Computed values

diamond cubic Si [Fd-3m], Ni on Si's site, charge -1, spin 1/2, about Cs symmetry, nucleus: Si with 1 Ni at 2.27 Å and 3 Si at 2.35 to 2.39 Å, 2.27 Å from the atom with the most spin, mean of 2 alike by PBEsol on HSE06 geometries (remark: not the lowest state that a search found; the ground state is unsure) => spin density integrated over the atom's Voronoi cell 0.108 electrons
gaseous bis(1-dimethylamino-2-propoxo)nickel (Ni(dmap)2), N atom (bonded to 3 C and Ni; one of 2 alike), isolated-molecule calculation by r2SCAN on r2SCAN+rVV10 geometries => net Bader charge of the nitrogen atom in the ground state -1.05 e, q_Bader(N) with the core hole (hole charge included) -1.11 e
gas-phase ion-pair formation e⁻ + SiH3(OEt) → SiH3⁻ + OEt⁺ (rearranged) + e⁻ by ωB97M-V//ωB97X-D3(BJ) (remark: not checked against measurements) => 0 K thermochemical limit for the reaction 9.50 eV
surface reaction Ti(CH3)Cl3_ads + H_ads → Ti(CH3)Cl2_ads + HCl_ads on Si-terminated C54-TiSi2(111) by harmonic transition-state theory on optB88-vdW//rev-vdW-DF2 (remark: the same calculation in rev-vdW-DF2 missed its lab check on barriers) => log10 of the forward rate coefficient in s⁻¹ per surface site at 200 °C, for unit coverages of the reactants -2.9, log10 of the forward rate coefficient in s⁻¹ per surface site at 300 °C, for unit coverages of the reactants 0.0, log10 of the forward rate coefficient in s⁻¹ per surface site at 400 °C, for unit coverages of the reactants 2.1
gas-phase dissociative ionization e⁻ + TMDSO → (CH3)2SiHOSi(CH3)2 + H⁺ + 2 e⁻, parent molecule: 1,1,3,3-tetramethyldisiloxane by B2GP-PLYP-D3(BJ)//ωB97X-D3(BJ) (remark: not checked against measurements) => 0 K thermochemical limit for the reaction 17.50 eV
bare Cu(111), band of the bend of CH bonded to two C (mixed with the bend of CH bonded to two C and Cu; bend of NH bonded to C and two Cu; the 2nd highest in wavenumber of 8 such; one mode per cell) at the reacting site after the step aniline → NHPh* + H* (aniline dissociates at a bond to H), 0.9 nm² cell by r2SCAN+rVV10 (remark: the product may have lower forms) => weight of the assigned motion in the band 39 %
neutral Zr–O bond hydrolysis in ZrF3–OZr(OH)3 (ZrO2 cluster model) in water, +3 explicit H2O, pure H2O, hydrolysis by ωB97M-V/SMD//B3LYP-D4 (remark: this method missed its lab check; the change with temperature is unreliable; the metal has fewer neighbors than in many solids, so may react far more easily than its film; the metal may hold too few waters; ωB97M-V's barriers on metals are below measured ones; forms with a further bridge, which can be much lower, were left out) => Gibbs free energy barrier at 80 °C (largest rise from the reactants or any preceding minimum) 45.4 kJ mol⁻¹, log10 of the per-bond transition state theory rate in s⁻¹ at 80 °C in pure H2O 6.2, Gibbs free energy barrier at 160 °C (largest rise from the reactants or any preceding minimum) 46.6 kJ mol⁻¹, log10 of the per-bond transition state theory rate in s⁻¹ at 160 °C in pure H2O 7.3
a-InGaZnO4 (cooling rate 3 K/ps), O atom (bonded to 1 In, 2 Ga and 1 Zn; 3.18 Å from the defect) at interstitial H (charge +1; as a hydroxyl; nearest metals Zn at 2.3 Å, In at 2.7 Å, In at 2.7 Å, In at 2.8 Å and Zn at 3.0 Å) by HSE06 on r2SCAN geometries (remark: such values missed their lab check; a learned potential made the glass) => ¹⁷O QCC (C_Q) 3.63 MHz
the reaction Al(CH3CH(CH2)CH3)F2* → AlF2* + CH3CH(CH2)CH3* on Al/Rh-terminated RhAl(110) by optB88-vdW//rev-vdW-DF2 (remark: this method puts whole depositions too far uphill) => ΔE of reaction with adsorbates at infinite separation 0.21 eV
the gas-phase dissociative electron attachment e⁻ + Te(CF3)2 → Te(CF3) + CF3⁻ by B2GP-PLYP-D3(BJ)//ωB97X-D3(BJ) (remark: not checked against measurements) => 0 K thermochemical limit for the reaction 0.41 eV
dangling bond on an O atom bonded to two Hf, near the interface between amorphous HfO2 and 1L WS2, at a depth of 1.2 Å in amorphous HfO2 from interface 1 by HSE06+D3(BJ) (remark: one site in one model; this method missed its lab check) => thermodynamic charge transition level ε(0/-1) relative to the valence band maximum of monolayer WS2 0.00 eV, transition level below conduction band of monolayer WS2 (0/-1) 2.07 eV, (0/-1) charge transition level above the a-HfO2 VBM 1.26 eV, thermodynamic transition level (0/-1), energy below the conduction band minimum of amorphous HfO2 4.29 eV
atomic I on Si-terminated PtSi(011) (axes b < a < c) by rev-vdW-DF2 => change in zero-point vibrational energy (ZPVE) upon adsorption 0.02 eV, net atoms-in-molecules (AIM) charge of the adsorbate -0.43 e, ΔΦ upon adsorption (1 adsorbate per 1.58 nm²) 0.01 eV, wavenumber of the stiffest harmonic adsorbate mode 142 cm^-1